Within r2SCAN meta-GGA, TaWMo2 in Imm2 is found to have a mean atomic volume of 16.2 Å³ per atom.
Within SevenNet-l3i5 (machine-learned potential), Bi2SOTe in I-4m2 is found to have a mean atomic volume of 23.8 Å³ per atom.